* AgGa₉In₂ (P4/mmm): hybrid DFT (HSE06) average DOS within approximately ±0.4 eV of the Fermi level 0.334 states/eV per atom
* Ba2CuZn (Amm2), (010) surface, 14.0 Å film: DFT (r2SCAN) mean nearest-neighbour (NN) spacing 2.903 Å, slab thickness between the outermost nuclei 12.06 Å, minimum distance between any two atoms 2.527 Å
* Co4Pd3Ni3 (P3m1): OFR2 average DOS within approximately ±0.4 eV of the Fermi level 1.131 states/eV per atom, DOS spin polarization near E_F -67.05 %, maximum site-projected spin moment 1.937 Bohr magnetons
* Ta7Ni6 (R-3m), (10-11) surface, 8.3 Å film: DFT (r2SCAN) work function 4.36 eV
* V3C (Pnma), (010) surface, 13.1 Å film: HISS average DOS within approximately ±0.2 eV of the Fermi level 0.490 states/eV per atom
* Al₈HfSc₃ (Cm): vdW-DF-cx average DOS within approximately ±0.4 eV of the Fermi level 0.492 states/eV per atom
* LaScSe₄Tl₂ (P2/m), substitutional Cd impurity at the Tl site (site 2 of 2), site fraction 1/8: mBJ M_tot per cell 1 Bohr magnetons, maximum site-projected spin moment 0.262 Bohr magnetons
* F₅PdTl₂ (P4/mmm), neutral F self-interstitial, calculated in a cell of 32 atoms: DFT (PBEsol) (remark: doubtful: the k-mesh, or the interpolation on it, may be too coarse) average DOS within approximately ±0.4 eV of the Fermi level 0.130 states/eV per atom
* GeMgMn(100) (P4/nmm), 9.6 Å thick film: r2SCAN+rVV10 (remark: doubtful) work function 4.22 eV
* FeSSe (P2₁3): r2SCAN+rVV10 theoretical band gap E_g 0.60 eV
* Ti10Ga6N (P-31m): DFT-LDA average DOS within approximately ±0.4 eV of the Fermi level 0.929 states/eV per atom
* YbGdCu4 (I-4m2): PBEsol+SOC (remark: 4f moments left out) total magnetic moment per atom 1.19 Bohr magnetons per atom
* Fe₅MnNi₆ (P4/mmm), substitutional Co impurity at the Ni site (site 1 of 3), 16.7% Co doping: DFT (r2SCAN) average DOS within approximately ±0.4 eV of the Fermi level 0.671 states/eV per atom, DOS spin polarization near E_F -58.61 %, M_tot per cell 24.16 Bohr magnetons, maximum site-projected spin moment 3.725 Bohr magnetons
* SnGe3 (P2/m): MS-B86bl theoretical band gap E_g 0.00 eV
* WRh3Al2 (P4/mmm), (110) surface, 12.1 Å film: hybrid DFT (HSE06) theoretical band gap E_g 0.00 eV
* CrN₄V₂Zr (Pmmm): HISS average DOS within approximately ±0.4 eV of the Fermi level 0.107 states/eV per atom, DOS spin polarization near E_F -33.50 %, maximum zone-centre phonon frequency ω_max of the modelled cell 692.5 cm⁻¹, maximum site-projected spin moment 2.610 Bohr magnetons